Simulation summary

crystal  symmetry  system  theory  lowest optical phonon at the zone centre (negative if imaginary) [cm⁻¹]
PbYAgS2Se  Cmcm  fixed BaYAgS2Se cell  PET-OMAD-S (machine-learned potential)  -44.34